Simulation summary

FePtNi2 (P4/mmm) by HSE06 -> bulk modulus B 134 GPa
Rb2AgRhH6 (P-3m1) by PET-MAD-S 1.6 (machine-learned potential) -> bulk modulus B 24 GPa
Zr3NbZn2 (P4/mmm) by PBEsol -> bulk modulus B 117 GPa
KH4WNS4 (I-4) by rev-vdW-DF2 -> bulk modulus B 13 GPa
TaRh5 (P-62m) by PBEsol -> bulk modulus B 289 GPa
CdIn2SiAs2P2 (Fmm2) by PBEsol -> bulk modulus B 67 GPa
In2GaAl2P5 (I-4m2) by PBEsol -> bulk modulus B 78 GPa
Al3PAsSb (C222) by PET-OMat-S (machine-learned potential) -> bulk modulus B 64 GPa
NbWRhAl (P4mm) by PET-MAD-S 1.6 (machine-learned potential) -> bulk modulus B 195 GPa
La2Fe2Al2C (C2/m) by SevenNet-l3i5 (machine-learned potential) -> bulk modulus B 91 GPa
ordered PbGe0.5Si0.5 (I212121) by PET-OMAD-S (machine-learned potential) -> bulk modulus B 44 GPa
Ba3BeN2O (P4/mmm) by MACE-MPA-0 (machine-learned potential) -> bulk modulus B 65 GPa
MgZr3P (Pm-3m) by HSE06 -> bulk modulus B 103 GPa
InN (F-43m) by PBEsol -> bulk modulus B 135 GPa [lab value: InN (wurtzite, P63mc): bulk modulus 140 GPa (300 K, adiabatic, derived from measured elastic constants)]
Pt6CuSb (Fm-3m) by PET-OMat-S (machine-learned potential) -> bulk modulus B 198 GPa
Mg2Y3Sn (P-3m1) by HSE06 -> bulk modulus B 52 GPa
BaAuInGe2 (I4mm) by MACE-MPA-0 (machine-learned potential) -> bulk modulus B 53 GPa
Ta2RhCu (P4/mmm) by PBEsol -> bulk modulus B 223 GPa
TaAgCo4 (F-43m) by PBEsol -> bulk modulus B 223 GPa
CaSnTe2 (P4/mmm) by LDA -> bulk modulus B 50 GPa
VNb3C2P2 (P3m1) by PBEsol -> bulk modulus B 241 GPa
WGe5C6 (C222) by PET-OMat-S (machine-learned potential) -> bulk modulus B 160 GPa
In2Al5P3Sb4 (R3m) by SevenNet-0 (machine-learned potential) -> bulk modulus B 52 GPa
Cs2Rb2Au2HCl (P2/m) by PBEsol -> bulk modulus B 11 GPa